Simulation summary

We ran PET-OMat-S+D3(BJ) (machine-learned potential) on Ga2MoWO8F2 (space group P-4m2) (remark: without LO-TO splitting) and found that its highest phonon wavenumber at q = 0 (without LO–TO splitting) is 963 cm^-1.